Computed values

ordered Mg0.25Zn0.75Se (P-43m), indium replacing magnesium, chemically ordered alloy / hybrid DFT (HSE06) / d_min(In–Se), q = +1 2.56 Å / off-center distance of the In dopant, charge state +1 0.00 Å